DFT results

With GGA-PBEsol, we obtain for trigonal SrZn<sub>2</sub>F<sub>6</sub> (P-31m) a computed widest gap near the Fermi level of 4.598 eV and a computed gap between filled and empty levels of 4.598 eV.

With rev-vdW-DF2, we obtain for a neutral Ga-on-As antisite in In3GaP3As (Amm2) (32-atom cell) (remark: doubtful: the moment doesn't fit the electron count, so bands are partly filled on this k-mesh) a net spin moment of the cell of 0.555 μB and a largest spin moment on one atom of 0.067 μB.

With SOGGA, we obtain for orthorhombic Cu<sub>2</sub>HgSnSe<sub>2</sub>S<sub>2</sub> (Fmm2) an energy of mixing from Cu2HgSnSe4 and Cu2HgSnS4 in the I-42m structure of 5.795 meV/atom.

Calculations on W incorporated on the Sc sublattice in tetragonal ScZrTe (P4/nmm) (site fraction 1/8) with mBEEF yield a density of states within about 0.4 eV of the Fermi level of 0.693 states/eV per atom.

Calculations on Ir incorporated on the Co sublattice (site 2 of 3) in tetragonal Ti<sub>2</sub>Co<sub>3</sub>Ni<sub>4</sub>Al<sub>5</sub> (P4mm) (8.33% Ir-doped) with GGA-PBEsol yield a density of states within about 0.4 eV of the Fermi level of 0.706 states/eV per atom.

Calculations on stannite Cu<sub>2</sub>CdSiTe<sub>4</sub> (I-42m) with GGA-PBEsol yield a computed widest gap near the Fermi level of 0.381 eV and a computed gap between filled and empty levels of 0.381 eV.

Calculations on O incorporated on the N sublattice in rhombohedral Ti<sub>2</sub>InN (R3m) (site fraction 1/7) with LDA (remark: doubtful: it includes the strain energy of another functional's geometry) yield a substitution energy of -0.89 eV.

With r²SCAN+D3(BJ), we obtain for orthorhombic Ca<sub>2</sub>CdO<sub>3</sub>(0 0 1) surface (Immm) (15.0 Å slab) an ionization energy of 3.48 eV.

Calculations on Te substituting for As (next to 3 Ga and 1 In) in InGa3As3Sb (Pm) (1 in 12) with r²SCAN yield a lattice constant a of 6.854 Å, a lattice constant b of 4.192 Å, a lattice constant c of 7.310 Å, a mean distance from the doped site to its 4 nearest neighbours of 2.810 Å and a change in volume per atom of 2.110 %.

With HSE06, we obtain for trigonal SrLaPt<sub>2</sub>P<sub>2</sub>(11-20) surface (P-3m1) (6.2 Å slab) a density of states within about 0.2 eV of the Fermi level of 0.555 states/eV per atom.

Calculations on Bi substituting for Ag in orthorhombic AgCNS (Pnnm) (1 in 8) with GGA-PBEsol yield a lattice constant a of 7.644 Å, a lattice constant b of 10.79 Å, a lattice constant c of 3.997 Å, a mean distance from the doped site to its nearest neighbour of 2.356 Å and a change in volume per atom of 4.238 %.

Calculations on tetragonal In<sub>7</sub>As<sub>5</sub>Sb<sub>2</sub> (I-4m2) with HSE06 yield a computed widest gap near the Fermi level of 0.205 eV and a computed gap between filled and empty levels of 0.205 eV.

Calculations on Pt3Sb2 (Ibam) with r²SCAN+D3(BJ) yield a volume of 19.0 Å³/atom.

With N12, we obtain for a neutral Ni antisite on the Se site (next to 4 Co) in tetragonal Co<sub>5</sub>NiSe<sub>8</sub> (I-4m2) (28-atom supercell) a density of states within about 0.4 eV of the Fermi level of 0.773 states/eV per atom, a spin polarisation near the Fermi level of -11.78 %, a net spin moment of the cell of 2.898 μB and a largest spin moment on one atom of 1.359 μB.

With HSE06, we obtain for LaCo4B4 (P42/n) a density of states within about 0.4 eV of the Fermi level of 0.279 states/eV per atom.

Calculations on rhombohedral HfTi<sub>5</sub>AlC<sub>3</sub> (R3m) with r²SCAN+SOC yield a density of states within about 0.4 eV of the Fermi level of 0.470 states/eV per atom.